Computed values

At the SevenNet-l3i5+D3(BJ) (machine-learned potential) level, AgKO2 (P2_1/c) shows a formation energy from the elements of -0.6 eV atom⁻¹.

According to WC, ThCr2Si2-type Co2SrP2 (I4/mmm) (remark: doubtful: it includes the strain energy of another functional's geometry) has a formation energy from the elements of -0.9 eV atom⁻¹.

According to PBEsol, Al2Ti4CN (P-3m1) has a formation energy from the elements of -1.0 eV atom⁻¹.

At the PBE+D3(BJ) level, an ultrathin sheet of Hf3SSe2Te3 (Cm) (1 layer thick) shows a formation energy from the elements of -1.0 eV atom⁻¹.

At the PBE+D3(BJ) level, Re2Mo2WS10 (Cm) shows a formation energy from the elements of -0.8 eV atom⁻¹.

At the PBEsol+D3 level, SiGeO4 (P1) (remark: doubtful: it includes the strain energy of another functional's geometry) shows a formation energy from the elements of -2.0 eV atom⁻¹.

At the PBEsol level, AlGaO3 (Cm) shows a formation energy from the elements of -2.5 eV atom⁻¹.

At the PET-MAD-S 1.6 (machine-learned potential) level, Ag2Pd (Immm) shows a formation energy from the elements of 0.0 eV atom⁻¹.

According to PBE+D3(BJ), SnSiO4 (C2) has a formation energy from the elements of -2.1 eV atom⁻¹.

According to MACE-MPA-0 (machine-learned potential), PdPt3Si4 (Pmc2_1) has a formation energy from the elements of -0.7 eV atom⁻¹.

At the PET-OMat-S (machine-learned potential) level, TiCo6Si5Ge (P-6m2) shows a formation energy from the elements of -0.5 eV atom⁻¹.

According to PBE+D3(BJ), an ultrathin sheet of InBi2SbTe6 (Pm) (1 layer thick) has a formation energy from the elements of -0.1 eV atom⁻¹.

According to PBE, TaScGe4 (F222) has a formation energy from the elements of -0.3 eV atom⁻¹.

According to MS2, ScAlBr4Cl2 (P-1) (remark: doubtful: it includes the strain energy of another functional's geometry) has a formation energy from the elements of -1.6 eV atom⁻¹.

At the PBEsol level, ZnCd4Te5 (R3m) shows a formation energy from the elements of -0.4 eV atom⁻¹.

According to r2SCAN, IrTiSi2 (Pmc2_1) (remark: doubtful: it includes the strain energy of another functional's geometry) has a formation energy from the elements of -0.5 eV atom⁻¹.

According to PBE, Al4As3Sb (Amm2) has a formation energy from the elements of -0.4 eV atom⁻¹.

According to r2SCAN, SnSeS (Imma) has a formation energy from the elements of -0.5 eV atom⁻¹.

According to MACE-MPA-0 (machine-learned potential), an ultrathin sheet of ZrHf3Se7Te has a formation energy from the elements of -1.3 eV atom⁻¹.

At the optB86b-vdW level, Nb2As3P (Cm) (remark: doubtful: it includes the strain energy of another functional's geometry) shows a formation energy from the elements of -0.6 eV atom⁻¹.

At the r2SCAN level, GaAl2InO6 (R3) shows a formation energy from the elements of -2.6 eV atom⁻¹.

According to LDA, Ta2O5 (Pmmn) (remark: doubtful: it includes the strain energy of another functional's geometry) has a formation energy from the elements of -3.2 eV atom⁻¹. Experimentally, Ta2O5 (β, orthorhombic) has a formation enthalpy of -2047.3 kJ/mol, or -3.0313 eV/atom.

According to PET-OMAD-S (machine-learned potential), TaScBa2S6 (R-3) has a formation energy from the elements of -1.7 eV atom⁻¹.

According to LDA, Hg2Cd2S3Se (Pmm2) has a formation energy from the elements of -0.4 eV atom⁻¹.

At the r2SCAN level, Ga2PSb (P3m1) shows a formation energy from the elements of -0.3 eV atom⁻¹.

According to r2SCAN+D3(BJ), Sc4Sb3AsSe8Te4 (R3m) has a formation energy from the elements of -0.9 eV atom⁻¹.

At the vdW-DF-C09 level, an ultrathin sheet of Bi4Sb2S9 (remark: doubtful: it includes the strain energy of another functional's geometry) shows a formation energy from the elements of -0.4 eV atom⁻¹.

At the SCAN level, GeHf5N8 (Pm) (remark: doubtful: it includes the strain energy of another functional's geometry) shows a formation energy from the elements of -1.5 eV atom⁻¹.

At the PET-MAD-S 1.6+D3(BJ) (machine-learned potential) level, CuAgF4 (P2_1/c) shows a formation energy from the elements of -1.5 eV atom⁻¹.

According to PBE, CaB6 (Pm-3m) has a formation energy from the elements of -0.4 eV atom⁻¹. Experiment gives it a formation enthalpy of -28.6 kcal/mol (298 K).

According to PBE+rVV10L, cubic BAs (F-43m) (remark: doubtful: it includes the strain energy of another functional's geometry) has a formation energy from the elements of 0.0 eV atom⁻¹.

According to revTPSS, wurtzite aluminum nitride (remark: doubtful: it includes the strain energy of another functional's geometry) has a formation energy from the elements of -1.4 eV atom⁻¹. In the lab, AlN (P63mc) shows a formation enthalpy of -318 kJ/mol (hexagonal, 298 K).